DFT results

With r2SCAN with HSE06 band edges, we obtain for Nd on Cd's site in CdZn4Se5 (space group R3m) (in the growth that favours it most) a formation energy at the VBM for charge state +1 of 0.06 eV and a formation energy at the VBM for charge state 0 of 1.95 eV.
Calculations on the (110) PrMn4Al8 surface (space group I4/mmm, tetragonal) (top layer a half-occupied layer of PrMn2, then 2 Al) with r2SCAN yield an isotropic surface stress f (tensile positive) of 0.7 N/m.
Calculations on a magnesium atom occupying an yttrium lattice site in yttrium aluminum garnet (Y3Al5O12) with r2SCAN with HSE06 band edges (remark: further charges may be stable) yield an E_ZPL (electron capture, initial charge 0) of 4.63 eV, a structural relaxation energy after a defect of charge 0 captures an electron of 1.36 eV, an average vibrational quantum for electron capture by a centre of charge 0 of 65 meV, a Huang–Rhys factor (lower bound) for electron capture in the 0 charge state of 21.0, a classical barrier height Eb for radiationless electron capture at defect charge 0 of 1.95 eV and a photoluminescence peak energy for radiative recombination of a conduction-band electron with the defect in charge state 0 of 3.26 eV.
With r2SCAN with HSE06 band edges, we obtain for S vacancy in Y3CuGeS7 (space group P63) (site 6c at 0.1 0.58 0.26, in the growth that favours it most) (remark: further charges may be stable) a ΔHf (EF = E_VBM + Eg/2) of 1.08 eV.
With PBE0, we obtain for Ti on Zr's site next to a vacancy of Zr in monoclinic ZrO2 (space group P21/c) (remark: the host may rearrange around Ti_Zr–v_Zr(0); Ti_Zr–v_Zr can rearrange into a lower defect; the host may rearrange around v_Zr(0); v_Zr can rearrange into a lower defect) an E_bind (energy cost of separating the pair) for Ti_Zr⁰ + Va_Zr⁰ ⇌ (Ti_Zr-Va_Zr)⁰ of 0.44 eV.
With r2SCAN, we obtain for the (110) orthorhombic La2Ti2O7 surface (space group Cmc21, orthorhombic) (top layer O, then Ti and O) an O surface-atom displacement along the outward normal, referenced to the slab center of 0.09 angstrom.
With HSE06, we obtain for the fluorine interstitial next to a silicon atom occupying a gallium lattice site in GaN a metastable (+/0) thermodynamic transition level above the valence band edge of 0.18 eV and a metastable (+/0) thermodynamic transition level below the conduction band edge of 3.02 eV.
Calculations on a vacant oxygen site in ScNbO4 (space group Pnc2, orthorhombic) (Wyckoff position 4c at (0.19, 0.21, 0.29)) with r2SCAN with HSE06 band edges (remark: further charges may be stable) yield a number of unpaired electrons (q = +2) of 0.00, a number of unpaired electrons (q = +1) of 1 and a number of unpaired electrons (q = 0) of 0.00.
Calculations on the (100) surface of Hf2GaSb3 (space group P-4m2) (ending in HfGaSb over HfSb2) with r2SCAN yield an electron work function of 4.22 eV.
Calculations on a vacant tellurium site in CuAlTeS (space group Cc, monoclinic) with r2SCAN with HSE06 band edges yield a (2+/0) thermodynamic transition level above the valence band edge of 0.66 eV, a (2+/0) thermodynamic transition level below the conduction band edge of 1.82 eV, a (0/-) thermodynamic transition level above the valence band edge of 1.22 eV and a (0/-) thermodynamic transition level below the conduction band edge of 1.26 eV.
With r2SCAN, we obtain for the (211) BaMg4Sn2 surface (space group P42/mnm, tetragonal) (top layer Mg, then MgSn) an isotropic surface stress f (tensile positive) of 0.5 N/m.
With r2SCAN, we obtain for the (010) surface of Ba3P3N7 (space group P2/c) (ending in 2 Ba over N, from the bulk band edges) an IP of 2.01 eV.
With r2SCAN, we obtain for the (011) Mn2CoGa surface (space group Imm2, orthorhombic) (top layer a half-occupied layer of Mn, then Mn and Co and, on the other side, top layer a half-occupied layer of Mn, then Ga) an average surface energy of 1.91 J/m² and an azimuthally averaged mean surface stress (tensile > 0) of 1.9 N/m.
Calculations on a random solid solution of InxSc1−xTaO4 (x = 0.75) (space group P2/c, monoclinic) with r2SCAN yield a mean atomic volume of 12.0 Å³ per atom.
Calculations on a random solid solution of Co2MnSi0.25Sn0.75 (space group Fm-3m, cubic) with r2SCAN yield a ΔEf of -0.20 eV per atom.
With HSE06, we obtain for an oxygen interstitial in Y2OS2 (space group P21/c, monoclinic) a (2+/0) thermodynamic transition level above the valence band edge of 0.43 eV, a (2+/0) thermodynamic transition level below the conduction band edge of 3.15 eV, a (0/2-) thermodynamic transition level above the valence band edge of 1.88 eV and a (0/2-) thermodynamic transition level below the conduction band edge of 1.70 eV.
With HSE06, we obtain for a nitrogen atom occupying a selenium lattice site next to a nitrogen atom occupying a selenium lattice site in ZnSe a spin magnetic moment in the +3 charge state of 1 μB and a spin magnetic moment in the -2 charge state of 0 μB.
With r2SCAN on a learned potential's paths, we obtain for Si migration by the interstitial mechanism in CoNiSi4 (space group P4/mmm) (path: the easiest that leads in all three directions) a migration barrier Em for 3D percolation of 1.43 eV.
Calculations on an oxygen–hafnium divacancy in ferroelectric orthorhombic HfO2 with HSE06 (remark: v_Hf–v_O(-6) may not be converged) yield a spin magnetic moment in the -6 charge state of 0 μB.
Calculations on a random solid solution of LuVxCr1−xO3 (x = 0.5) (space group Pnma, orthorhombic) with r2SCAN+U yield a mean atomic volume of 10.8 Å³ per atom.
With r2SCAN+rVV10 with HSE06 band edges, we obtain for the hydrogen interstitial in Cd2AsCl2 (space group P21/c, monoclinic) (growth conditions most conducive to defect formation) a formation energy at the VBM for charge state +1 of 0.86 eV and a formation energy at the VBM for charge state -1 of 2.45 eV.
Calculations on a random solid solution of AgInxAl1−xTe2 (x = 0.65) (space group I-42d, tetragonal) with r2SCAN+rVV10 yield an average first-neighbour In–Te interatomic distance of 2.80 angstrom and an average first-neighbour Al–Te interatomic distance of 2.64 angstrom.
With HSE06, we obtain for the (110) surface of Sr4SnSe5 (space group I4) (ending in SnSe over SrSe, from the bulk band edges) an EA of 2.96 eV.
Calculations on the (001) SrAu2P4 surface (space group Fddd, orthorhombic) (top layer a half-occupied layer of Sr, then AuP2, from the bulk band edges) with r2SCAN yield an EA of 2.52 eV.
Calculations on Li2SnGeCl6 (space group R3, rhombohedral) with r2SCAN+rVV10 yield a ΔEf of -1.48 eV per atom.
Calculations on a dilute Sc solute in C14 Laves phase TiFe2 (space group P63/mmc) with r2SCAN (remark: it replaces Ti; with a chemical potential of -0.63 eV for the replaced atom) yield a solution energy referenced to the solute's elemental chemical potential of -0.57 eV.
Calculations on the (110) ordered Ga0.875Al0.125As surface (space group F-43m, cubic) (top layer Ga4As4, then Ga3AlAs4, from the bulk band edges) with r2SCAN yield an IP of 5.20 eV.
With r2SCAN, we obtain for the (023) AlTi2O5 surface (space group Cmcm, orthorhombic) (top layer O, then 2 O) an O surface-atom displacement along the outward normal, referenced to the slab center of -0.06 angstrom.
Calculations on a vacant silicon site next to a titanium atom occupying a silicon lattice site in 4H-SiC (space group P63mc, hexagonal) with HSE06 (remark: Ti_Si–v_Si(0) can rearrange into a lower defect; Ti_Si–v_Si can rearrange into a lower defect; v_Si can rearrange into a lower defect) yield an E_bind (energy cost of separating the pair) for neutral defects of -0.04 eV.
Calculations on BaIr (space group R-3m, rhombohedral) with r2SCAN+rVV10 yield a theoretical energy gap of 0.00 eV.
Calculations on a vacant oxygen site in ordered Mg0.5Hg0.5O (space group R-3m, rhombohedral) (chemical potentials set by the host's decomposition products) with r2SCAN with HSE06 band edges (remark: further charges may be stable) yield a ΔHf (EF = E_VBM + Eg/2) of 1.58 eV.
Calculations on the hydrogen interstitial in Bi4(P2Se6)3 (space group P-1, triclinic) with DD-RSH-CAM yield a (+/-) thermodynamic transition level above the valence band edge of 1.57 eV and a (+/-) thermodynamic transition level below the conduction band edge of 0.58 eV.